Al2BaO6Zr (R32), at 3 GPa; GGA-PBEsol; electron effective mass: 1.27 mₑ
HfN2W (P-6m2); PET-OMat-S (machine-learned potential); arithmetic mean of the Voigt and Reuss shear moduli: 190.1 GPa; E_VRH: 472.7 GPa; elastic stiffness constant C11: 561.0 GPa; elastic stiffness constant C12: 146.6 GPa; elastic stiffness constant C13: 185.5 GPa; elastic stiffness constant C33: 608.5 GPa
Tl2DyCuCl6 (Fm-3m); HSE; total magnetic moment per atom: 0.50 Bohr magnetons per atom
CuAu-ordered GaInP2 (P-4m2); optB88-vdW; ΔEf: -0.30 eV per atom
WMo2VS8 (Pm); GGA-PBE (remark: doubtful: it includes the strain energy of another functional's geometry); ΔEf: -0.78 eV per atom
CoRu3Si8 (Pmmm); GGA-PBEsol; ΔEf: -0.42 eV per atom
RbScPBr (R3m); GGA-PBE; lowest optical-branch frequency at the BZ center (negative for an imaginary mode): 64.12 1/cm; mean clamped-ion dielectric constant: 5.952; orientationally averaged refractive index in the long-wavelength limit: 2.440; double refraction (ne − no): -0.522
CaO6Ru2Sr (I-42m); r²SCAN; total magnetic moment per atom: 0.40 Bohr magnetons per atom
Al3B5N8 (Cm), uniaxial strain ε = -1% along [100]; GLLB-SC; electron effective mass: 0.43 mₑ
Fe2GeI2Pb, 2D form, lattice parameters set to Al2PbGeI2 values; GGA-PBE; average DOS within approximately ±0.2 eV of the Fermi level: 0.828 states/eV per atom; spin polarization near the Fermi level: -52.46 %; largest atomic spin magnetic moment: 2.793 μB
Y3Sc2InN6 (Cm); RPBE; electron effective mass: 0.34 mₑ
BiK2NbO6 (Fm-3m); GGA-PBEsol; theoretical direct band gap: 0.430 eV
AuCuNiSn (Pmn21); GGA-PBE; average DOS within approximately ±0.2 eV of the Fermi level: 0.458 states/eV per atom
AsBiNb2S4 (P-3m1); LAK; theoretical bandgap energy: 0.00 eV
Li2Pb (Fm-3m); PET-MAD-S 1.6 (machine-learned potential); lowest optical-branch frequency at the BZ center (negative for an imaginary mode): 252.9 1/cm
Nb2C (diniobium carbide) (Fd-3m); GGA-PBE; ΔEf: -0.46 eV per atom; vs experimental value: Nb2C (phase not stated): formation enthalpy = -185.8 kJ/mol (298 K)